{"formula": "monoclinic ZrPtSe3Te", "sg": "No. 8", "case": "P = 1 GPa", "xc": "rev-vdW-DF2", "computed band gap E_g [eV]": 0.00}